Simulation summary

formula  space group  system  measured  functional  remark  result
Li2O6WZr  R3  -  -  PBEsol  -  harmonic mean of the directional hole effective masses 2.220 m₀
GaO3Sc  R32  -  -  LDA  doubtful  harmonic mean of the directional hole effective masses 1.427 m₀
Ba2F12TaY  C222  uniaxially strained by +2% along [010], zero transverse strain  -  AM05  doubtful  harmonic mean of the directional hole effective masses 5.736 m₀
AlGa2In2P5  R3m  -1.2% biaxial strain parallel to (0001)  -  r2SCAN  -  harmonic mean of the directional hole effective masses 0.297 m₀; strain energy E_s 3.740 meV per atom; ⟨σ_∥⟩ (tension positive) -2.184 GPa
ordered Hf0.25Ti0.75O2  C2/m  +2% biaxial strain parallel to (100)  -  GFN1-xTB (tight binding)  -  harmonic mean of the directional hole effective masses 0.794 m₀; strain energy E_s 5.757 meV per atom; ⟨σ_∥⟩ (tension positive) 4.754 GPa
Be3Na2S4  P-6m2  +2.4% biaxial strain parallel to (0001)  -  PBE+D3  doubtful  harmonic mean of the directional hole effective masses 0.808 m₀
O6Sn2TiZr  Fm-3m  -  -  WC  -  harmonic mean of the directional hole effective masses 0.365 m₀
GeO6Si2  C2  +1% biaxial strain parallel to (100)  -  r2SCAN  doubtful  harmonic mean of the directional hole effective masses 3.663 m₀
KLiNbO6Ta  R3  -  -  PBEsol  -  harmonic mean of the directional hole effective masses 1.527 m₀
O6Sr2TiZr  Pmm2  pressurized to 4 GPa  -  WC  doubtful  harmonic mean of the directional hole effective masses 1.305 m₀
ordered Mg0.25Zn0.75O  Cc  -  -  GLLB-SC  -  harmonic mean of the directional hole effective masses 0.850 m₀
ordered AlSe0.75S0.25  P3m1  -  -  LDA  -  harmonic mean of the directional hole effective masses 0.425 m₀; G_Hill 18.69 GPa; isotropic Young's modulus in the Voigt–Reuss–Hill (VRH) scheme 46.98 GPa; stiffness matrix element C11 103.2 GPa; stiffness matrix element C12 26.88 GPa
rock-salt NaCl  Fm-3m  -  -  WC  -  harmonic mean of the directional hole effective masses 1.253 m₀
ordered PbSe0.2Te0.8  R-3m  uniaxial strain ε = -1.5% along [11-20]  -  LAK  doubtful  harmonic mean of the directional hole effective masses 0.119 m₀
15R-CSi  -  +0.75% biaxial strain parallel to (0001)  CSi (6H, P63mc): hole mass = 1 m_e (p-type, Hall measurements)  BLYP  -  harmonic mean of the directional hole effective masses 0.645 m₀
GeSi4Sn  Imm2  -  -  PBE  -  harmonic mean of the directional hole effective masses 0.157 m₀
Sb2Se3  Pnma  uniaxial strain ε = -0.75% along [010]  -  PBE+D3(BJ)  -  harmonic mean of the directional hole effective masses 0.438 m₀; strain energy E_s 0.329 meV per atom; uniaxial stress (tension positive) -0.513 GPa
O2Si  P6222  -0.5% biaxial strain parallel to (0001)  -  PBEsol  doubtful  harmonic mean of the directional hole effective masses 2.931 m₀
HfO8SnZr2  Pmm2  -  -  PBEsol  doubtful  harmonic mean of the directional hole effective masses 1.701 m₀
LaO3Y  P3m1  +3% biaxial strain parallel to (10-10)  -  PBE  doubtful  harmonic mean of the directional hole effective masses 2.049 m₀
AlO3Sc  Cm  -  -  PBE  doubtful  harmonic mean of the directional hole effective masses 1.838 m₀
tetragonal BaTiO3  P4mm  +3% biaxial strain in the (100) plane  -  revPBE  doubtful  harmonic mean of the directional hole effective masses 1.241 m₀
CdMgSSe  R3m  -  -  LDA  -  harmonic mean of the directional hole effective masses 0.377 m₀
Al2NP  P-6m2  -  -  r2SCAN+D4  -  harmonic mean of the directional hole effective masses 1.204 m₀
WMo2S6  -  sheet, +3.6% biaxial strain in its plane  -  GFN1-xTB (tight binding)  -  harmonic mean of the directional hole effective masses 0.997 m₀; strain energy E_s 27.20 meV per atom; mean in-plane stress (σ_xx + σ_yy)/2 (negative in compression) 3.711 N/m
AgO4Re  I41/a  -  -  PBEsol  doubtful  harmonic mean of the directional hole effective masses 2.006 m₀
ordered Mg0.2Zn0.8S  R3m  -  -  LDA  -  harmonic mean of the directional hole effective masses 0.432 m₀
NaI  Fm-3m  -  -  AM05  -  harmonic mean of the directional hole effective masses 0.802 m₀
orthorhombic ZnSiN2  Pna21  +1.5% uniaxial strain along [100], other dimensions held  -  PBE  -  harmonic mean of the directional hole effective masses 1.152 m₀; strain energy E_s 2.209 meV per atom; uniaxial stress (tension positive) 5.255 GPa
CsNaNb2O6  P4/mmm  -  -  r2SCAN  doubtful  harmonic mean of the directional hole effective masses 0.997 m₀
In2GaAlP4  R3m  +2.4% uniaxial strain along [11-20], other dimensions held  -  PBE  -  harmonic mean of the directional hole effective masses 0.177 m₀; strain energy E_s 4.955 meV per atom; uniaxial stress (tension positive) 2.808 GPa
tetragonal O3PbTi  -  -  -  r2SCAN  -  harmonic mean of the directional hole effective masses 0.541 m₀